DFT results

Within LDA, a neutral Cu-on-Ga antisite in Sc4Pd2CuGa (R-3m) (32-atom cell, from the pure elements) (remark: doubtful: it includes the strain energy of another functional's geometry) is found to have a defect formation enthalpy ΔHf of 1.07 eV. Within PET-OMat-S (machine-learned potential), a neutral vacant Ag site (next to 5 Ag, 2 Al and 5 Cu) in AlCu₆Ag₅ (Cm, monoclinic) (36-atom cell, chemical potentials of the pure elements) is found to have a defect formation enthalpy ΔHf of 0.82 eV.